Calculated properties

When the hexagonal Ca3SiO5(10-10) surface [P63mc] is calculated with r2SCAN, the ionization potential (IP) is 4.78 eV. When the trigonal SnReCl6(0001) surface [P-3] is calculated with r2SCAN+rVV10, the ionization potential (IP) is 6.55 eV. When the rhombohedral CoTcO3(0001) surface [R-3] is calculated with r2SCAN, the ionization potential (IP) is 4.56 eV. We ran r2SCAN+U on the hexagonal LiFe3Pt2O9(0001) surface [P63/mcm] and found that its ionization potential (IP) is 6.33 eV. We ran r2SCAN+rVV10 on the monoclinic Na4MgWO6(10-2) surface [C2/c] and found that its ionization potential (IP) is 4.29 eV. When the trigonal InGeTe3(0001) surface [P-31m] is calculated with r2SCAN+rVV10, the ionization potential (IP) is 5.49 eV. When the ilmenite NaSbO3(0001) surface is calculated with r2SCAN, the ionization potential (IP) is 5.63 eV. When the orthorhombic B3AsP2(100) surface [Imm2] is calculated with r2SCAN+rVV10, the ionization potential (IP) is 5.66 eV. We ran r2SCAN on the rhombohedral BaSrVWO6(01-12) surface [R-3] and found that its ionization potential (IP) is 1.98 eV. We ran r2SCAN on the α-NaAlH4(001) surface and found that its ionization potential (IP) is 6.78 eV. When a (010) slab of sanmartinite (ZnWO4) is calculated with r2SCAN, the ionization potential (IP) is 7.46 eV. We ran r2SCAN+rVV10 on the monoclinic Re3Se4F(110) surface [C2/m] and found that its ionization potential (IP) is 6.04 eV. When the orthorhombic Pb2Ta2O7(010) surface [Cmc21] is calculated with r2SCAN, the ionization potential (IP) is 6.68 eV. We ran r2SCAN on the monoclinic Y4N2Se2S(31-2) surface [C2/m] and found that its ionization potential (IP) is 4.66 eV. When the (010) surface of GeWO4 [Pnna] is calculated with r2SCAN, the ionization potential (IP) is 6.22 eV. We ran r2SCAN+U on the triclinic Sr3LaMo3O12(001) surface [P-1] and found that its ionization potential (IP) is 3.60 eV.